DFT results

crystal & space group & functional & cell volume per atom [Å³ per atom] \\
\hline
lithium thioantimonate & Pmn2$_1$ & HSE06 & 21.9 \\
K$_3$VSe$_4$ & I$\bar{4}$2m & r2SCAN & 39.8 \\